a mean-field microkinetic model on optB88-vdW//rev-vdW-DF2 (worse than guessing on published processes) run on thermal ALD of Mo on Mo(111) from Mo(CH2CHCH2)Cp(CO)2, then O2, then H2, doses: 10 Pa for 2 s then 100 Pa for 10 s then 100 Pa for 10 s, with 5 s purges (remark: this model missed its lab check; the precursor already loosens a ligand as it lands; the model has no sink for the precursor's carbon, so any that stays limits growth; saturation is unsure, as dense layers rebuild the surface) finished: onset temperature of the ALD window in a scan from 50 to 400 °C = 350 °C